Computed values

Calculations on the aqueous cleavage of the Si-P bond of SiH2(OH)-PH2 (a cluster model of phosphorus-doped silicon) by F⁻ (associative attack at 1 molar etchant, with 3 more water molecules included explicitly) with DLPNO-CCSD(T)/CBS//B3LYP-D4 plus ωB97M-V/SMD solvation (remark: this method missed its lab check) yield a Gibbs free energy of the product complex relative to the separated reactants at 25 °C of -40.9 kJ mol⁻¹.
With HSE, we obtain for O_Si in diamond cubic Si (charge q = 0, off-site relaxation of O, quasi-interstitial beside the vacant site) (remark: from a small supercell, whose images affect the defect strongly) an oxygen–silicon separation (2 closest Si atoms neighbouring O or its initial position) of 1.69 Å, a spring constant for stretching between oxygen and each of the 2 closest silicon atoms adjacent to it or to its initial position of 15.7 eV/Å², a distance r(O–Si) to the 3rd–4th nearest Si (counting atoms neighbouring O or its initial position) of 3.00 Å and a radial force constant for the 3rd to 4th shortest O–Si contacts (counting Si atoms neighbouring O or its unrelaxed site) of 0.2 eV/Å².